Computed values

With DFT (LDA), we obtain for ordered Hf0.5Ti0.5Ge (Cmmm) (in the HfTiSi2 lattice) (remark: doubtful) a mean Fermi velocity of 4.263 10⁵ m/s.

With DFT-PBE, we obtain for B2 CoAl (Pm-3m) a mean Fermi velocity of 3.081 10⁵ m/s, a shear modulus (Hill average) of 109.7 GPa, a Young's modulus (Hill average) of 273.5 GPa, an elastic constant C12 of 129.6 GPa, an elastic constant C44 of 141.0 GPa and a transverse speed of sound in a polycrystal of 4.222 km/s. Measurements on CoAl (Pm-3m) find a Young's modulus of 294 GPa (B2).

Calculations on Mo1 N2 Ti1 (P-3m1) with DFT (LDA) yield a mean Fermi velocity of 3.895 10⁵ m/s, a shear modulus (Hill average) of 239.5 GPa, a Young's modulus (Hill average) of 587.8 GPa, an elastic constant C11 of 590.5 GPa, an elastic constant C12 of 216.1 GPa and an elastic constant C13 of 202.8 GPa.

Calculations on hcp Ni (P63/mmc) with DFT-PBEsol (remark: doubtful) yield a mean Fermi velocity of 2.020 10⁵ m/s.

With DFT (LDA), we obtain for L11 PtCu (R-3m) a mean Fermi velocity of 7.938 10⁵ m/s and an energy relative to the Amm2 structure of -270.4 meV/atom.

Calculations on Ag1 Cu2 In1 (P-3m1) with DFT (LDA) yield a mean Fermi velocity of 9.733 10⁵ m/s.

Calculations on Mn1 Te1 (P6_3/mmc) (at 0.5 GPa) with DFT-PBEsol yield a mean Fermi velocity of 3.262 10⁵ m/s and a largest spin moment on one atom of 3.702 μB. Experimentally, Mn1 Te1 (NiAs type, P63/mmc) at ambient pressure has an ordered moment of 5 μB (for Mn).

With DFT (LDA), we obtain for ZrSe (P63/mmc) (on the lattice of ZrTe) (remark: doubtful) a mean Fermi velocity of 3.146 10⁵ m/s.

With DFT-PBE, we obtain for B2 W0.5Mo0.5 (Pm-3m) (remark: doubtful) a mean Fermi velocity of 5.726 10⁵ m/s.

With PW91, we obtain for face-centered cubic Ag a mean Fermi velocity of 14.07 10⁵ m/s.

Calculations on Se (C2/m) (at 4.5 GPa) with DFT-PBE yield a mean Fermi velocity of 5.686 10⁵ m/s.

With DFT-r2SCAN, we obtain for Au1 Pd3 (Pm-3m) (in the AuCu3 lattice) a mean Fermi velocity of 3.630 10⁵ m/s.

With DFT-PBE, we obtain for ordered Ta0.5Nb0.5P (Pmm2) (+1.6% strain applied along the [010] axis) (remark: doubtful) a mean Fermi velocity of 3.357 10⁵ m/s.

With optB88-vdW, we obtain for Zn (R-3m) (remark: doubtful) a mean Fermi velocity of 13.98 10⁵ m/s.

With DFT-PBEsol, we obtain for Bi1 In1 (Pmmn) (remark: doubtful) a mean Fermi velocity of 9.873 10⁵ m/s.

With DFT-PBE, we obtain for B2 NiAl (Pm-3m) (remark: doubtful) a mean Fermi velocity of 6.809 10⁵ m/s.

With DFT-PBE, we obtain for LuTl3 (Pm-3m) a mean Fermi velocity of 6.828 10⁵ m/s, a shear modulus (Hill average) of 12.45 GPa, a Young's modulus (Hill average) of 34.18 GPa, an elastic constant C11 of 55.46 GPa, an elastic constant C12 of 39.43 GPa and an elastic constant C44 of 16.73 GPa.

Calculations on Re1 Ta1 W2 (F-43m) with DFT-PBE yield a mean Fermi velocity of 4.940 10⁵ m/s.

Calculations on Co1 Mn1 (Pm-3m) with DFT-PBE (remark: doubtful) yield a mean Fermi velocity of 3.007 10⁵ m/s.

Calculations on InAs (P4/nmm) with PBE+D3(BJ) yield a mean Fermi velocity of 5.092 10⁵ m/s, a Drude plasma energy (mean over directions) of 3.057 eV, a Drude plasma energy (in the basal plane) of 3.431 eV, a resistivity times mean free path, ρλ (mean over directions) of 35.95 10⁻¹⁶ Ω m² and a resistivity times mean free path, ρλ (in the basal plane) of 31.98 10⁻¹⁶ Ω m².

With SCAN, we obtain for NaNbO2 (R-3m) (remark: doubtful) a mean Fermi velocity of 3.836 10⁵ m/s.

With rev-vdW-DF2, we obtain for Ag1 Cu1 In1 (I4mm) (remark: doubtful) a mean Fermi velocity of 11.85 10⁵ m/s.

Calculations on Hg1 Pb1 Se2 (R-3m) with DFT-PBEsol yield a mean Fermi velocity of 5.192 10⁵ m/s.

With DFT-PBE, we obtain for L12 Ni3Si a mean Fermi velocity of 1.618 10⁵ m/s, a shear modulus (Hill average) of 105.3 GPa, a Young's modulus (Hill average) of 271.3 GPa, an elastic constant C11 of 314.8 GPa, an elastic constant C12 of 162.3 GPa and an elastic constant C44 of 130.8 GPa. Experimentally, it has a Young's modulus of 139.3 GPa.